Computed values

the (0001) Y2Pt6P surface (space group R-3m, no. 166) (17.0 Å thick layer) was studied in r2SCAN meta-GGA, where its surface energy γ equals 1.1 J m⁻². Within DFT (PBEsol), the (11-20) SrCu3 surface (space group R-3m, no. 166) (4.2 Å thick layer) is found to have a surface energy γ of 1.1 J m⁻². The (010) surface of Li2S (space group Pnma) (9.4 Å film) was studied in rVV10 (remark: doubtful: it includes the strain energy of another functional's geometry), where its surface energy γ equals 0.7 J m⁻². Within DFT-LDA, the (10-10) MoIr3 surface (space group P63/mmc, no. 194) (14.2 Å thick layer) (remark: doubtful: it includes the strain energy of another functional's geometry) is found to have a surface energy γ of 3.8 J m⁻².